DFT results

With optB86b-vdW on r2SCAN geometries, we obtain for Rh solute in AlOs (space group Pm-3m) (rich limits set by the pure elements or spontaneous vacancies, ignoring other compounds) (remark: the same calculation in r2SCAN missed its lab check) an equilibrium activation energy of diffusion by Os vacancies, from its most stable site (Os-rich) of 4.15 eV and an equilibrium activation energy of diffusion by Os vacancies, from its most stable site (Al-rich) of 3.41 eV.